When ordered VCl₁.₅Br₁.₅ (space group P-62m) is calculated with N12-SX, the maximum local spin moment is 1.828 μB.
When Br substituting for Te in Ca2TeCl2 (space group P-3m1) (1 in 6) is calculated with PBEsol, the maximum local spin moment is 0.042 μB.
We ran WC on HfMoO4 (space group I41/amd) and found that its maximum local spin moment is 1.652 μB.
When a (110)-cut slab of ErPd₂Sn (about 9 Å thick, with La for the outermost Er) is calculated with PBEsol, the maximum local spin moment is 2.556 μB.
When V_{P}× (site 5 of 5) in Ga₆NP₅ (space group P3m1) (48-atom cell) is calculated with HSE06, the maximum local spin moment is 0.077 μB.
We ran r2SCAN on Na2FeGeS4 (space group I-4) and found that its maximum local spin moment is 3.404 μB.
When La2NiRuO6 (space group P21/c) is calculated with HSE06, the maximum local spin moment is 1.739 μB.
We ran LDA on a (110)-cut slab of Cs₂TlMnCl₆ (about 8 Å thick (on the ordered crystal's own axes), with F for the outermost Cl) and found that its maximum local spin moment is 3.616 μB.